Simulation summary

| Compound | Case | Theory | Remark | Result |
|---|---|---|---|---|
| Ir(111)-(2×2)-O (θ = 1/4, fcc sites) | C atom (in C3H5O; bonded to 3 H and C) of reacted EtCOOH (split into C3H5O (on Ir and O) and OH (on Ir)), coverage 0.98 per nm² | r2SCAN+rVV10 | other products may be lower | carbon–hydrogen bond length 1.09 Å; d(C–C) 1.52 Å; height h above the top non-H atom of the adsorbate-free slab 3.5 Å |
| amorphous SiO2 with 4.1 OH per nm² | C atom (in a molecule with no bond to the surface; bonded to 2 H, C and P) of intact adsorbed BuPO3H2, coverage 0.69 per nm² | r2SCAN+rVV10 | one small patch, and a learned potential made the glass; the surface is metastable, as it has a lower form | carbon–hydrogen bond length 1.09 Å; d(C–C) 1.53 Å; carbon–phosphorus bond length 1.78 Å; height h above the top non-H atom of the adsorbate-free slab -0.8 Å |